Computed values

With DFT-PBEsol, we obtain for the (100) surface plane of monoclinic MgPb₄Se₅ in C2/m (6.1 Å thick film) an electron affinity of 3.6 eV. Calculations on monoclinic Ti₃NbCo₈ in Cm with SOGGA11 yield a density of states within about 0.4 eV of the Fermi level of 1.464 states/eV per atom. Calculations on a neutral Zr-on-Zn antisite in tetragonal ZrCo₂Zn in P4/mmm (periodic cell with 32 atoms) with DFT-PBEsol yield a density of states within about 0.4 eV of the Fermi level of 0.404 states/eV per atom. Calculations on a neutral N monovacancy (next to 3 Mo and 3 Nb) in monoclinic Nb₂MoCrN₄ in Pm (periodic cell with 32 atoms) with DFT-HSE06 yield a net spin moment of the cell of 1.131 μB and a largest spin moment on one atom of 2.533 μB. Calculations on PtTa2Te5Se in Cm with rVV10 yield a volume of 28 Å³ per atom. Calculations on the (101̄1) surface plane of rhombohedral Fe₄Ni in R3̄m (4.2 Å thick film) with BEEF-vdW (remark: doubtful: it includes the strain energy of another functional's geometry) yield a surface energy of 2.2 J/m². Calculations on orthorhombic Sc₃GeTe₂ in Fddd with r2SCAN+SOC yield a density of states within about 0.4 eV of the Fermi level of 0.422 states/eV per atom. Calculations on the (100) surface of Nb2NiGe2 in C2/m (8.6 Å film) with HSE12s yield a calculated band gap of 0.0 eV. Calculations on the (110) surface of TiHfCN in P4/mmm (6.6 Å film) with DFT-r2SCAN yield a calculated band gap of 0.0 eV. With DFT-r2SCAN, we obtain for the (100) surface plane of tetragonal Na₂Fe₂OSe₂ in I4/mmm (8.0 Å thick film) a net moment of 1.1 μB per atom. With DFT-r2SCAN, we obtain for the (100) surface of Ga2AlN2As in Imm2 (5.1 Å film) a surface energy of 1.2 J/m². With r2SCAN+D3(BJ), we obtain for an ultrathin sheet of orthorhombic ordered In₀.₅Ga₀.₅Se in Pmm2 (number of layers: 1) a cleavage energy of 0.3 J/m². Calculations on Zr4N4At3I in Fmm2 with r2SCAN+D3(BJ) yield a mean electron mass of 0.43 electron masses. With DFT-HSE06, we obtain for a neutral Ga monovacancy (5-fold site) in tetragonal LaRhNiGa₂ in P4/nmm (periodic cell with 30 atoms) a density of states within about 0.4 eV of the Fermi level of 0.421 states/eV per atom. Calculations on a neutral O monovacancy (site 1 of 4) in tetragonal Ba₂Ta₅O₉ in P4/mmm (32 atoms per supercell, pure elements as reference) with DFT-PBEsol yield a defect formation energy of 6.2 eV. Calculations on the (110) surface plane of tetragonal Fe₆CoPt₂Ni in P4mm (5.8 Å thick film) with SevenNet-l3i5 (machine-learned potential) yield a surface energy of 2.7 J/m². With DFT-PBEsol, we obtain for a neutral N-on-P antisite in monoclinic Ga₄N₂PAs in Cm (periodic cell with 32 atoms) a density of states within about 0.4 eV of the Fermi level of 0.097 states/eV per atom. Calculations on WSi2C3 in P3m1 with DFT-HSE06 yield a density of states within about 0.4 eV of the Fermi level of 0.210 states/eV per atom. With WC, we obtain for the (001) surface plane of tetragonal AuAl₈ in I4/mmm (8.0 Å thick film) a density of states within about 0.2 eV of the Fermi level of 0.458 states/eV per atom. With DFT-r2SCAN, we obtain for a neutral Al monovacancy (site 2 of 2) in monoclinic BaAl₄O₇ in C2/c (48 atoms per supercell, pure elements as reference) a defect formation energy of 13.5 eV. With DFT-PBEsol, we obtain for a (001) film of SrGe (about 10 Å thick, with Y for the outermost Sr) a mean distance to the nearest neighbour of 2.849 Å, a height between the outermost atoms of 8.441 Å and a distance from a replaced site to the nearest atom of the rest of the film of 3.006 Å. With PET-OMat-S (machine-learned potential), we obtain for MnFeGe in Pnma a volume of 13 Å³ per atom. Calculations on Se at the P position in tetragonal BaMg₂P₂ in I4/mmm (1 out of 18) with DFT-PBEsol (remark: doubtful) yield a substitution energy of -0.7 eV. With optPBE-vdW, we obtain for the (010) surface plane of orthorhombic Ti₆CoCu₅ in Cmm2 (12.9 Å thick film) a density of states within about 0.2 eV of the Fermi level of 0.730 states/eV per atom. With DFT-PBEsol, we obtain for monoclinic Hf₂TiCrC₄ in C2/m an energy of formation of -0.6 eV per atom. Calculations on a (110)-oriented film of Sr₄Mg₃Ag (~11 Å thick, indexed on the ordered crystal's axes, outermost Sr replaced by Ba) with DFT-r2SCAN yield a work function of 2.5 eV. Calculations on tetragonal MgRh₂Pt in P4/mmm with MS1 yield a density of states within about 0.4 eV of the Fermi level of 0.741 states/eV per atom. With DFT-PBEsol, we obtain for the (100) surface plane of tetragonal ZrWCoSi₂ in I4̄m2 (5.6 Å thick film) a surface energy of 2.3 J/m². Calculations on cubic BaSrCoVO₆ in F4̄3m with DFT-HSE06 (remark: doubtful: it includes the strain energy of another functional's geometry) yield an energy of formation of -2.4 eV per atom. With r2SCAN+SOC, we obtain for the (110) surface of Zr4NbZn5 in P4/mmm (9.5 Å film) a work function of 4.2 eV. With DFT-HSE06, we obtain for a neutral Pd monovacancy in monoclinic YPd₄Ga₈ in C2/m (periodic cell with 26 atoms) a density of states within about 0.4 eV of the Fermi level of 0.266 states/eV per atom. With PET-OMAD-S (machine-learned potential), we obtain for the (110) surface of MgGeN2 in I-42d (5.0 Å film) a surface energy of 1.8 J/m².